First-principles data

At the PBE level, TaSi2C3 (Cm, #8) shows a density of states N(E) averaged over approximately EF ± 0.4 eV of 0.267 states/eV per atom.

According to LDA, Ir5NiGe3Si3 (Imm2) has a density of states N(E) averaged over approximately EF ± 0.4 eV of 0.383 states/eV per atom.

According to GFN1-xTB (tight binding), Si11C (Pm, #6) (+0.5% (001) biaxial strain) has a density of states N(E) averaged over approximately EF ± 0.4 eV of 0.098 states/eV per atom, an E_strain of 0.471 meV per atom and an average in-plane stress (tensile positive) of 0.835 GPa.

At the PBE+D3(BJ) level, ZrW3SSe7 (P3m1, #156) shows a density of states N(E) averaged over approximately EF ± 0.4 eV of 0.198 states/eV per atom.

At the r2SCAN+D3(BJ) level, intermetallic PtPb2 (P31m, #157) shows a density of states N(E) averaged over approximately EF ± 0.4 eV of 0.498 states/eV per atom.

According to LDA, intermetallic NiPdIn2 (C2/m, #12) has a density of states N(E) averaged over approximately EF ± 0.4 eV of 0.447 states/eV per atom.

According to PBE, intermetallic LuCu6Al6 (Immm, #71) (-1.6% (001) biaxial strain) has a density of states N(E) averaged over approximately EF ± 0.4 eV of 0.283 states/eV per atom, an E_strain of 5.959 meV per atom and an average in-plane stress (tensile positive) of -4.037 GPa.

At the optB88-vdW level, zirconium niobium nitride (ZrNb5N6) (C2/m, #12) shows a density of states N(E) averaged over approximately EF ± 0.4 eV of 0.450 states/eV per atom.

At the PBEsol level, lithium cobalt oxide (LiCo2O4) (Imma, #74) shows a density of states N(E) averaged over approximately EF ± 0.4 eV of 0.608 states/eV per atom and a max. atomic spin moment ms of 2.297 Bohr magnetons.

According to r²SCAN, mercury phosphide (Hg3P2) (Ia-3, #206) has a density of states N(E) averaged over approximately EF ± 0.4 eV of 0.105 states/eV per atom.

At the PBE level, tin zinc telluride (SnZnTe2) (I4/mcm, #140) shows a density of states N(E) averaged over approximately EF ± 0.4 eV of 0.461 states/eV per atom.

At the r²SCAN level, intermetallic Mo4Co3Ni5Sn4 (P-43m, #215) shows a density of states N(E) averaged over approximately EF ± 0.4 eV of 1.106 states/eV per atom.

At the rev-vdW-DF2 level, Nb2WMoSe8 (Imm2) shows a density of states N(E) averaged over approximately EF ± 0.4 eV of 0.434 states/eV per atom.

At the PBEsol level, nickel germanide (Ni2Ge) (Pnma, #62) shows a density of states N(E) averaged over approximately EF ± 0.4 eV of 0.496 states/eV per atom.

At the PBE level, Ga4Al4N7As (Pm) (-0.8% uniaxial strain along [100]) shows a density of states N(E) averaged over approximately EF ± 0.4 eV of 0.052 states/eV per atom, an E_strain of 0.615 meV per atom and a uniaxial stress (tension positive) of -1.806 GPa.

According to PBEsol, manganese molybdenum nitride (MnMoN2) (P-6m2, #187) (under an applied pressure of 6 GPa) has a density of states N(E) averaged over approximately EF ± 0.4 eV of 0.477 states/eV per atom and a max. atomic spin moment ms of 1.952 Bohr magnetons.